First-principles data

crystal & symmetry & system & method & result \\
\hline
BaPbHf2O6 & Imm2 & S substituting for O (site 1 of 3), 1 in 18 & GGA-PBEsol & calculated width of the largest electronic gap close to E_F 2.908 eV; calculated energy gap between occupied and unoccupied states 2.908 eV \\
In3AgTi12 & P4/mmm, No. 123 & neutral vacant titanium site (VTi) (site 1 of 5), 32-atom simulation cell & GGA-PBEsol & DOS within ~0.4 eV of E_F 1.325 states/eV per atom \\
Pt14RhCr & P4/mmm, No. 123 & neutral vacant platinum site (VPt) (site 3 of 5), 32-atom simulation cell & BEEF-vdW & DOS within ~0.4 eV of E_F 1.390 states/eV per atom; degree of spin polarisation around E_F 13.80 %; maximum site-projected spin moment 2.681 μB \\
Ni3La2MgSb4 & P-4m2, No. 115 & neutral nickel on the antimony site (NiSb) (site 3 of 3), 30-atom simulation cell & DFT-LDA & DOS within ~0.4 eV of E_F 0.481 states/eV per atom \\
Ti5HfC3N3 & P4mm, No. 99 & - & r²SCAN & DOS within ~0.4 eV of E_F 0.315 states/eV per atom \\
SnCr4S8 & F-43m, No. 216 & - & GGA-PBEsol & total magnetic moment per atom 0.88 Bohr magnetons per atom \\
GaPd7As2 & I4/mmm, No. 139 & - & GGA-PBEsol & DOS within ~0.4 eV of E_F 0.364 states/eV per atom \\
La9Al3O2 & P-3m1 & F substituting for O, 1 in 4 & r²SCAN & cell length a 7.143 Å; lattice parameter c 8.780 Å; average bond length at the dopant site (6 nearest neighbors) 2.594 Å; change in cell volume per atom 0.305 % \\
Cu2CdGeS4 & I-42m & (100) surface, 13.6 Å film & HSE & E_vac − E_CBM 4.97 eV \\
K4H3F & I4/mmm, No. 139 & neutral vacant fluorine site (VF), vs. pure elements, 32 atoms/cell & GGA-PBEsol & defect formation energy 6.06 eV \\
CsKCd2P2 & P-3m1 & - & HLE17 & hole effective mass m_h* harmonically averaged over directions 0.164 mₑ \\
Au3CuNi5 & Imm2, No. 44 & - & MACE-MPA-0 (machine-learned potential) & isotropic shear modulus μ (Hill approximation) 54.90 GPa; Young's modulus (Voigt–Reuss–Hill average) 147.2 GPa; Γ-point frequency of the computational cell's topmost phonon branch 218.1 cm-1; ΔE_mix vs. I4/mmm Ni5Cu4 and I4/mmm Ni5Au4 5.098 meV/atom; Poisson's ratio ν_H in the Hill approximation 0.340; aggregate compressional wave velocity V_P 4.179 km s⁻¹ \\